Computed values

β-Ga2O3 (C2/m), Ge_Ga–V_Ga pair, charge 0, spin 1, on the Ga site with 4 O at a mean 1.84 Å and the Ga site with 4 O at a mean 1.84 Å, about C2h symmetry, nucleus: Ga with 4 O at 1.83 to 1.88 Å, 3.25 Å from the atom with the most spin, mean of 4 alike by r²SCAN on HSE06 geometries (remark: the isotropic part lacks core polarization; in a test radical the isotropic part was over 25% off the all-electron value) => ⁶⁹Ga isotropic hyperfine coupling -1.80 MHz, anisotropic part (A∥ − a_iso)/2 of the ⁶⁹Ga hyperfine interaction 0.20 MHz
wurtzite GaN (P63mc), interstitial W, charge +3, spin 1/2, about Cs symmetry, nucleus: Ga with 4 N at 1.88 to 2.10 Å and 1 Ga at 2.49 Å, 3.75 Å from the atom with the most spin, mean of 2 alike by PBEsol on HSE06 geometries (remark: the isotropic part lacks core polarization) => ⁶⁹Ga isotropic hyperfine coupling 37.2 MHz, anisotropic part (A∥ − a_iso)/2 of the ⁶⁹Ga hyperfine interaction 1.55 MHz
InGaZnO4 (P2/m), V_In defect, Ga and Zn ordered in rows, charge -2, spin 1/2, on the In site with 6 O at a mean 2.19 Å, about Cs symmetry, nucleus: Ga with 5 O at 1.87 to 2.19 Å, 3.7 Å from the atom with the most spin, mean of 2 alike by DD-PBE0 on HSE06 geometries (remark: the isotropic part lacks core polarization) => ⁶⁹Ga isotropic hyperfine coupling -2.81 MHz, anisotropic part (A∥ − a_iso)/2 of the ⁶⁹Ga hyperfine interaction 0.38 MHz
GaP, V_Ga–V_P pair, charge -1, spin 1/2, about Cs symmetry, nucleus: Ga with 4 P at 2.36 to 2.38 Å, 3.73 Å from the atom with the most spin, mean of 2 alike by DD-PBE0 on HSE06 geometries (remark: this charge is never the stable one; the isotropic part lacks core polarization) => ⁶⁹Ga isotropic hyperfine coupling 41.2 MHz, anisotropic part (A∥ − a_iso)/2 of the ⁶⁹Ga hyperfine interaction 2.02 MHz
zinc-blende GaAs (F-43m), vacancy of Ga, charge -2, spin 1/2, about C3v symmetry, nucleus: Ga with 4 As at 2.45 to 2.46 Å, 4.73 Å from the atom with the most spin, mean of 3 alike by HSE06 (remark: sensitive to the k-mesh; the isotropic part lacks core polarization) => ⁶⁹Ga isotropic hyperfine coupling -11.5 MHz, anisotropic part (A∥ − a_iso)/2 of the ⁶⁹Ga hyperfine interaction -0.23 MHz